DFT results

We ran r²SCAN+rVV10 on MoO2Cl2 adsorbed on a full inhibitor layer of pinacolborane (bound by HBpin + H* → BC6H12O2* + H2; 2.8 per nm²) on amorphous SiO2 with 4.1 OH per nm² (1.45 nm² cell) (remark: not checked against measurements; one patch of a glass that a learned potential made; the reference layer relaxed to a lower form; the slab has a lower form) and found that its molecular adsorption energy (negative if bound) is -0.47 eV.